Computed values

polar o-Hf₀.₅Zr₀.₅O₂ co-doped on the cation sublattice with Ge (6.25%) and Ce (6.25%), at zero stress, single quasirandom Hf₁₄Zr₁₄Ge₂Ce₂O₆₄ supercell without domain walls, tensor axes: 1 long axis, 3 along P (P = 0 in fluorite) by DFT-PBEsol (remark: not checked against measurements) => elastic constant C44 72 GPa, elastic constant C55 59 GPa, elastic constant C66 97 GPa
polar orthorhombic Hf₀.₅Zr₀.₅O₂ whose cation sites are 6.25% Al and 3.12% Ti, with 1.56% of the O sites vacant to compensate, at zero stress, single quasirandom Zr₁₅Hf₁₄Al₂TiO₆₃ supercell without domain walls, tensor axes: 1 long axis, 3 along P (P = 0 in fluorite) by DFT-r2SCAN (remark: not checked against measurements) => elastic constant C44 71 GPa, elastic constant C55 46 GPa, elastic constant C66 94 GPa
polar o-Hf₀.₅Zr₀.₅O₂ co-doped on the cation sublattice with Ca (6.25%) and Ta (12.5%), at zero stress, single quasirandom Hf₁₃Zr₁₃Ta₄Ca₂O₆₄ supercell without domain walls, tensor axes: 1 long axis, 3 along P (P = 0 in fluorite) by DFT-PBEsol (remark: not checked against measurements) => elastic constant C44 81 GPa, elastic constant C55 82 GPa, elastic constant C66 119 GPa
ZrO₂:Y (Pca2₁, 12.5% cation-site substitution, 3.12% of O sites vacant for charge balance), film orientation (001), biaxial strain 0%, alloy model: one Zr₂₈Y₄O₆₂ SQS, domain state: single, tensor axes: 1 = long axis, 3 = P direction from the fluorite reference by r²SCAN+rVV10 (remark: not checked against measurements; a more distorted form of the stress-free polar phase is lower) => elastic constant C44 71 GPa, elastic constant C55 68 GPa, elastic constant C66 99 GPa